Simulation summary

We ran PET-OMat-S (machine-learned potential) on U2RhCd8 (space group P4/mmm) (remark: without LO-TO splitting) and found that its ω_max(Γ) is 191 cm-1.